Computed values

According to r2SCAN+rVV10, the reaction O-H* + WCl5 → O-WCl4* + HCl at a full inhibitor layer of bis(dimethylamino)dimethylsilane (bound by SiMe2(NMe2)2 + H* → SiC4H12N* + C2H7N; 1.8 per nm²) on a-Al2O3 slab with 7.2 surface OH per nm² (1.11 nm² cell) (remark: one patch of a glass that a learned potential made; the slab has a lower form) has a Bader charge on the reacting O atom in the transition state of -1.25 e, a Bader charge on the reacting H atom in the transition state of 0.51 e, a Bader charge on the reacting W atom in the transition state of 2.40 e and a Bader charge on the reacting Cl atom in the transition state of -0.51 e.
At the rev-vdW-DF2 level, solid C8H12GeO8 (SMILES CC(=O)[O][Ge]([O]C(C)=O)([O]C(C)=O)[O]C(C)=O) (molecular crystal, space group P-421c, 2 formula units per primitive cell, hypothetical packing copied from the Si analogue) (remark: this method missed its lab check on differences between like compounds; melting and decomposition are ignored; this functional's sublimation energies depend on the pseudopotentials) shows a vapour pressure at 25 °C expressed as log₁₀(p/Pa) of -3.8, a vapour pressure at 100 °C expressed as log₁₀(p/Pa) of 0.1, a vapour pressure at 150 °C expressed as log₁₀(p/Pa) of 2.0, a vapour pressure at 200 °C expressed as log₁₀(p/Pa) of 3.4 and a temperature at which the vapour pressure of the solid reaches 1 Torr of 427 K.